Computed values

Within r²SCAN, CaTiRh [P4/nmm, No. 129] is found to have an elastic modulus c11 of 95.3 GPa, an elastic modulus c12 of 74.1 GPa, an elastic modulus c13 of 49.0 GPa, an elastic modulus c33 of 53.7 GPa, an elastic modulus c44 of 18.0 GPa and an elastic modulus c66 of 33.4 GPa. Ba3Mn2ZrO9 [P63/mmc, No. 194] was studied in r2SCAN+U, where its elastic modulus c11 equals 261 GPa, its elastic modulus c12 equals 83.1 GPa, its elastic modulus c13 equals 79.9 GPa, its elastic modulus c33 equals 294 GPa and its elastic modulus c44 equals 75.7 GPa. LaSi [Cmcm, No. 63] was studied in r²SCAN, where its elastic modulus c44 equals 48.4 GPa, its elastic modulus c55 equals 68.5 GPa and its elastic modulus c66 equals 44.0 GPa. Within r²SCAN, LaCu2O4 [I41/a, No. 88] is found to have an elastic modulus c16 of 22.6 GPa. Within r2SCAN+rVV10, Ba2RhAs [P21/m, No. 11] is found to have an elastic modulus c44 of 3.2 GPa, an elastic modulus c55 of 14.4 GPa, an elastic modulus c66 of 5.6 GPa, an elastic modulus c15 of 0.5 GPa, an elastic modulus c25 of -1.8 GPa and an elastic modulus c35 of 0.6 GPa. Within r2SCAN+U, Ba3MnRu2O9 [P-3m1, No. 164] is found to have an elastic modulus c11 of 256 GPa, an elastic modulus c12 of 93.8 GPa, an elastic modulus c13 of 84.1 GPa, an elastic modulus c33 of 261 GPa, an elastic modulus c44 of 69.4 GPa and an elastic modulus c14 of 12.8 GPa. Within r²SCAN, CaCo2Ga5 [Immm, No. 71] is found to have an elastic modulus c44 of 31.8 GPa, an elastic modulus c55 of 39.9 GPa and an elastic modulus c66 of 51.8 GPa. Li(O2)4 [R-3m, No. 166] was studied in r²SCAN, where its elastic modulus c11 equals 31.6 GPa, its elastic modulus c12 equals 11.8 GPa, its elastic modulus c13 equals 9.5 GPa, its elastic modulus c33 equals 52.4 GPa, its elastic modulus c44 equals 9.8 GPa and its elastic modulus c14 equals -0.3 GPa. Li2Cu5Si4O14 [P-1] was studied in r²SCAN, where its elastic modulus c44 equals 71.4 GPa, its elastic modulus c55 equals 52.8 GPa, its elastic modulus c66 equals 62.7 GPa, its elastic modulus c14 equals -1.6 GPa, its elastic modulus c15 equals -9.9 GPa and its elastic modulus c16 equals 40.8 GPa. Within r²SCAN, La2MoN3 [Immm, No. 71] is found to have an elastic modulus c44 of 92.0 GPa, an elastic modulus c55 of 60.7 GPa and an elastic modulus c66 of 73.1 GPa. Ta2Ru2SbAs [Pm, No. 6] was studied in r²SCAN, where its elastic modulus c11 equals 307 GPa, its elastic modulus c12 equals 143 GPa, its elastic modulus c13 equals 143 GPa, its elastic modulus c22 equals 302 GPa, its elastic modulus c23 equals 149 GPa and its elastic modulus c33 equals 301 GPa. Ca(NH2)2 [P21/c, No. 14] was studied in r²SCAN, where its elastic modulus c44 equals 30.7 GPa, its elastic modulus c55 equals 20.5 GPa, its elastic modulus c66 equals 19.8 GPa, its elastic modulus c15 equals -6.9 GPa, its elastic modulus c25 equals 14.5 GPa and its elastic modulus c35 equals 2.5 GPa. AuCu3-type ThSn3 [Pm-3m] was studied in r²SCAN, where its elastic modulus c11 equals 97.7 GPa, its elastic modulus c12 equals 62.5 GPa and its elastic modulus c44 equals 39.7 GPa. YCo3O6 [C2/m, No. 12] was studied in r2SCAN+U, where its elastic modulus c44 equals 74.3 GPa, its elastic modulus c55 equals 77.3 GPa, its elastic modulus c66 equals 130 GPa, its elastic modulus c15 equals -27.9 GPa, its elastic modulus c25 equals 33.1 GPa and its elastic modulus c35 equals 2.6 GPa. Within r²SCAN, wurtzite-stannite Cu2CdGeSe4 is found to have an elastic modulus c11 of 99.1 GPa, an elastic modulus c12 of 50.2 GPa, an elastic modulus c13 of 40.2 GPa, an elastic modulus c22 of 94.7 GPa, an elastic modulus c23 of 37.9 GPa and an elastic modulus c33 of 119 GPa. Rb3GePSe7 [P-1, No. 2] was studied in r2SCAN+rVV10, where its elastic modulus c24 equals -2.7 GPa, its elastic modulus c25 equals -0.2 GPa, its elastic modulus c26 equals -1.7 GPa, its elastic modulus c34 equals -2.7 GPa, its elastic modulus c35 equals -2.0 GPa and its elastic modulus c36 equals 0.4 GPa. Within r2SCAN+rVV10, La4IrTeSe2 [P2/m, No. 10] is found to have an elastic modulus c44 of 50.2 GPa, an elastic modulus c55 of 36.1 GPa, an elastic modulus c66 of 34.3 GPa, an elastic modulus c15 of -8.6 GPa, an elastic modulus c25 of 16.4 GPa and an elastic modulus c35 of 1.2 GPa. LaCu2SnN [Cmcm, No. 63] was studied in r²SCAN, where its elastic modulus c11 equals 159 GPa, its elastic modulus c12 equals 87.4 GPa, its elastic modulus c13 equals 77.9 GPa, its elastic modulus c22 equals 107 GPa, its elastic modulus c23 equals 76.4 GPa and its elastic modulus c33 equals 169 GPa. Within r2SCAN+rVV10, MnAl2Te4 [I-42m] is found to have an elastic modulus c11 of 52.8 GPa, an elastic modulus c12 of 36.2 GPa, an elastic modulus c13 of 23.3 GPa, an elastic modulus c33 of 45.7 GPa, an elastic modulus c44 of 20.5 GPa and an elastic modulus c66 of 32.8 GPa. Within r²SCAN, SmPd2Al3 [P6/mmm, No. 191] is found to have an elastic modulus c11 of 195 GPa, an elastic modulus c12 of 74.3 GPa, an elastic modulus c13 of 77.8 GPa, an elastic modulus c33 of 248 GPa and an elastic modulus c44 of 67.9 GPa. BaCaGa4 [Imm2, No. 44] was studied in r²SCAN, where its elastic modulus c44 equals 33.3 GPa, its elastic modulus c55 equals 45.3 GPa and its elastic modulus c66 equals 37.8 GPa. BaTaVO6 [P3, No. 143] was studied in r²SCAN, where its elastic modulus c15 equals 19.2 GPa. CaNbN2 [R-3m, No. 166] was studied in r²SCAN, where its elastic modulus c11 equals 410 GPa, its elastic modulus c12 equals 99.9 GPa, its elastic modulus c13 equals 109 GPa, its elastic modulus c33 equals 398 GPa, its elastic modulus c44 equals 144 GPa and its elastic modulus c14 equals 21.9 GPa. Nb2RhIrGe2 [Pm, No. 6] was studied in r²SCAN, where its elastic modulus c46 equals 18.1 GPa.